Calculated properties

LDA on r2SCAN+rVV10 geometries gives a ferroelectric o-phase (Pca21) ZrO2 (001) layer between two grounded Zr-terminated ZrN (111) contacts (8 cation planes thick, rock-salt ZrN strained to fit the film, abrupt single-domain model, polarization counted from cubic fluorite) (remark: the same calculation in r2SCAN+rVV10 missed its lab check; the electrode is strained by up to 6.2%; a band edge is near the Fermi level in r2SCAN+rVV10, so carriers may spill into the film; includes any change in the interface's bonding) an electron barrier with polarization pointing away from the electrode minus that with it pointing toward the electrode of 0.24 eV.